Formula; Space group; Functional; Result
LaCuIn4; Cmcm; DFT-r2SCAN; "11 component of the elastic stiffness tensor in Voigt notation 104 GPa; 12 component of the elastic stiffness tensor in Voigt notation 37.7 GPa; 13 component of the elastic stiffness tensor in Voigt notation 55.9 GPa; 22 component of the elastic stiffness tensor in Voigt notation 107 GPa; 23 component of the elastic stiffness tensor in Voigt notation 39.3 GPa; 33 component of the elastic stiffness tensor in Voigt notation 101 GPa"
La2O3; No. 148; DFT-r2SCAN; "number of 5d electrons per lanthanum atom in filled states 1.1; lanthanum 5d band centre (filled states only, valence band top at zero) -1.66 eV; number of 4f electrons per lanthanum atom in filled states 0.2; lanthanum 4f band centre (filled states only, valence band top at zero) -0.83 eV; number of 2p electrons per oxygen atom in filled states 4.8; oxygen 2p band centre (filled states only, valence band top at zero) -1.15 eV"
K2CoF4; C2/m; r2SCAN+U; "absolute value of the nuclear quadrupole coupling constant of cobalt 99.0 MHz; position of the highest-frequency peak in the cobalt NQR spectrum 20.9 MHz"
Ba2LaCu2VO8; No. 123; DFT-r2SCAN; net magnetization 0.00 μB per atom
Ti4FeZn; No. 123; DFT-r2SCAN; "shear modulus 67.2 GPa; Young's modulus 173 GPa; lateral contraction ratio ν 0.29; volumetric mass density 5.75 g/cm³; bulk modulus B 137 GPa; AU 0.68"
Rb3VSe4; No. 217; r2SCAN + spin-orbit coupling; "ΔSO 0.19 eV; VB spin splitting 0.00 meV; spin-orbit-induced spin splitting in the conduction band 0.00 meV"
α-SrBr2; -; r2SCAN+rVV10 shifted to the HSE06 gap; "n(E ⊥ c) at 589 nm 1.88; n (E ∥ c, λ = 589 nm) 1.86"
Y8IrPd2; C2/m; DFT-r2SCAN; asymptotic Curie temperature 38 K
InZr5S8; No. 12; DFT-r2SCAN; 46 component of the elastic stiffness tensor in Voigt notation 5.2 GPa
orthorhombic Cr2Mo3O12; -; r2SCAN+U; electron effective mass m* 6.10 m₀
Na2PuGeSe4; No. 10; r2SCAN+rVV10; electron effective mass m* 17.00 m₀
Cu3P; No. 164; DFT-r2SCAN; "partial DOS of Cu 3d states at EF per eV and Cu atom 0.042; partial DOS of P 3p states at EF per eV and P atom 0.17"
WMnCoIr; No. 47; DFT-r2SCAN; cell volume per atom 13.1 Å3/atom
NiIr2Pt; No. 99; DFT-r2SCAN; calculated band gap 0.00 eV
Ca6Zn2Ga; No. 71; DFT-r2SCAN; cell volume per atom 30.4 Å3/atom
K3NaTl2I6; No. 12; r2SCAN+rVV10; "principal component of the electric field gradient at the sodium site 0.016 ×10²¹ V/m²; EFG asymmetry parameter η at the Na site 0.10; absolute value of the nuclear quadrupole coupling constant of sodium 0.040 MHz; position of the highest-frequency peak in the sodium NQR spectrum 0.020 MHz; principal component of the electric field gradient at the thallium site 1.34 ×10²¹ V/m²; EFG asymmetry parameter η at the Tl site 0.08"